First-principles data

amorphous 1:2:1 indium-gallium-zinc oxide, In atom (bonded to 6 O at 2.04 to 2.38 Å), pristine, quenched model 3
functional: DFT-r2SCAN
remark: such values missed their lab check, which had only other elements; a learned potential made the glass
C_Q(¹¹⁵In): -335 MHz
ηQ: 0.11

V_O defect in amorphous InGaZnO4, site mean, EF set to the CBM, μ = ½E(O2)
functional: HISS
remark: a learned potential made the glass; not checked against measurements
ΔEf (charge +2): 4.30 eV

gas-phase ion-pair formation e⁻ + Si(O)Me → SiMe⁺ + O⁻ + e⁻
functional: B2GP-PLYP-D3(BJ)//ωB97X-D3(BJ)
remark: not checked against measurements
0 K thermochemical limit for the reaction: 11.70 eV

Al replacing Ni at the Σ11 (113)[1-10] STGB in fluorite-structure NiSi2, one impurity atom per 0.72 nm²
functional: DFT-r2SCAN
remark: not checked against measurements
Rice-Wang ΔW_sep per solute, no solute migration to a better surface site after cleavage (< 0 embrittling): -1.50 eV
Δ(2γ_int), solute left at its as-cleaved site: -0.33 J/m2
surface segregation energy from a substitutional site in bulk NiSi2, solute left at its as-cleaved site (negative if bound): -2.02 eV

Se_Pt in free-standing monolayer 1T-PtSe2
functional: rev-vdW-DF2
remark: such values missed their lab check
charge-state transition level (+/0) referenced to the VBM: -0.10 eV
charge-state transition level (+/0) under the CBM: 1.40 eV
ε(+1/0) vs. vacuum: -5.96 eV

gaseous Mo(C6H6)(CO)2⁻, doublet, anion of: (benzene)dicarbonylmolybdenum
functional: ωB97X-D3(BJ)
zero-point energy EZP: 3.178 eV

clean Cu(110) surface, reaction Hf(NMe2)4 → C8H23HfN4* + H* (by C-H scission; Hf(NMe2)4 = tetrakis(dimethylamido)hafnium) at a full inhibitor layer of butanethiol (bound by BuSH → C4H9S* + ½ H2; 5.6 per nm²), surface cell area 1.08 nm², p = 10 Pa
functional: transition-state theory on r²SCAN+rVV10
remark: not checked against measurements; a surface atom is drawn up, over an unknown barrier; from a constrained structure, not a true saddle; the inhibitors move aside, over an unknown barrier; with estimated vibrations
log10 A (s⁻¹), reaction from the adsorbed state, 250 °C: 9.9
common logarithm of the forward reaction rate coefficient (per second, from the adsorbed state) at 250 °C: -22.8

HF on Cl- and NH-terminated β-Si3N4(0001) (6.0 and 6.0 per nm², respectively), undissociated, 0.67 molecules/nm²
functional: ωB97M-V//r²SCAN+rVV10
remark: not checked against measurements; at best metastable, as a reacted form is lower in r2SCAN+rVV10
energy of adsorption, negative when adsorption is favorable: -0.16 eV

gas-phase ligand exchange Ir(acac)(cod) + BH3 → IrH(cod) + BH2OC(CH3)(CHC(CH3)(O)), acac: acetylacetonate, cod: 1,5-cyclooctadiene
functional: ωB97M-V//ωB97X-D3(BJ)
remark: not checked against measurements
H(products) − H(reactants) at 298 K: 19.9 kJ/mol
Gibbs free energy of reaction at 100 °C and 1 bar: 4.9 kJ/mol
Gibbs free energy of reaction at 200 °C and 1 bar: 0.3 kJ/mol
Gibbs free energy of reaction at 300 °C and 1 bar: -4.3 kJ/mol
Gibbs free energy of reaction at 400 °C and 1 bar: -8.9 kJ/mol

3-atom W nucleus on low-cristobalite SiO2(101) covered with 4.9 NH2 per nm², no chemical reaction with the support
functional: rev-vdW-DF2
remark: the same calculation in r2SCAN+rVV10 missed its lab check; may include a change of the surface itself; rests on an intact structure that is metastable against reacting with the surface; the surface is metastable, as it has a lower form
energy of the heaped or upright form less the flat-lying form: -0.73 eV

an isolated pair of neutral B and Ir atoms, lowest electronic state found, relative to the separate atoms
functional: scalar-relativistic ωB97M-V
remark: not checked against measurements
interaction potential at an internuclear distance of 0.5 Å: 598.6 eV
interaction potential at an internuclear distance of 0.6 Å: 334.2 eV

amorphous In-Ga-Zn oxide (In:Ga:Zn = 4:2:3), In atom (bonded to 5 O; 2.10 Å from the defect) at an O vacancy (charge +2; the missing O was bonded to 2 In, 1 Ga and 1 Zn; nearest metals Ga at 2.0 Å, In at 2.1 Å, In at 2.5 Å, Zn at 2.6 Å and Zn at 3.2 Å)
functional: HSE06 on r²SCAN geometries
remark: such values missed their lab check, which had only other elements; a learned potential made the glass
C_Q(¹¹⁵In): -252 MHz

hydroxyl-terminated wurtzite ZnO(0001) with bridging OH at a surface density of 5.6 nm⁻², surface Zn atom (bonded to 3 O, and to Cl of the adsorbate; 1.4 Å below the adsorbate-free surface's top heavy atom) beside the adsorbed product of the step O-H* + AlCl3 → O-AlCl2* + HCl, surface coverage 0.92 nm⁻²
functional: HSE06 ΔSCF on r²SCAN+rVV10 geometries
remark: its lab check passed, but had no case like this; the slab has an unscreened polarization field; the slab's own field lowers the top's lines by roughly 0.2 eV against the substrate's; the product may have lower forms
Zn 2p3/2 CLS relative to the substrate component: 0.49 eV

gas-phase reaction MoCl5(SMe2) → MoCl5 + Me2S
functional: a collision-limit estimate on CCSD(T)//PBE0-D3(BJ)
remark: not checked against measurements
log10 of an upper bound on the high-pressure rate constant in s⁻¹ at 200 °C: 9.1
log10 of an upper bound on the high-pressure rate constant in s⁻¹ at 300 °C: 10.7
log10 of an upper bound on the high-pressure rate constant in s⁻¹ at 400 °C: 11.8

diamond cubic elemental silicon, selenium on a lattice site, charge +1, spin 1/2, about Td symmetry, nucleus: Si with 4 Si at 2.36 Å, 4.5 Å from the atom with the most spin, mean of 6 alike
functional: DFT-HSE06
integrated spin magnetization in the atom's Voronoi volume: 0.000 electrons

aqueous conversion of [Ce(NH3)(OH)(H2O)6]²⁺ (distorted square antiprismatic, doublet) to [Ce(NH3)(OH)(H2O)5]²⁺ (pentagonal bipyramidal, doublet), balanced with H2O(l)
functional: LC-ωPBE-D3(BJ)/SMD//B3LYP-D4 with no outer waters
remark: not checked against measurements
standard Gibbs energy change at 25 °C: -2.4 kJ/mol